Computed values

We ran r²SCAN on an isolated Sc solute atom in Cu3Au-type Mn3Ge (remark: it replaces Mn) and found that its heat of solution at saturation is 1.28 eV, its change of volume is 11.5 Å³ per solute atom and its solute moment is 0.2 μB.